First-principles data

Calculations on MnRhGeO6 in P4_2nm with r2SCAN+U yield a mean Bader charge (Mn) of 2.06 e, a mean Bader charge (Rh) of 1.73 e, a mean Bader charge (Ge) of 2.57 e and a mean Bader charge (O) of -1.06 e.